Calculated properties

r2SCAN, from the optical spectrum run on Ti2O2N (space group C2/c) finished: Drude plasma frequency = 2.27 eV
r2SCAN, from the optical spectrum run on Lu2Hf5N8 (space group I4/mmm) finished: Drude plasma frequency = 5.04 eV
r2SCAN, from the optical spectrum run on Zn15Al4O20 (zinc aluminum oxide) (space group I-4) finished: Drude plasma frequency = 2.04 eV
r2SCAN, from the optical spectrum run on RbK3Si8 (rubidium potassium silicide) (space group P6/mmm) finished: Drude plasma frequency = 4.37 eV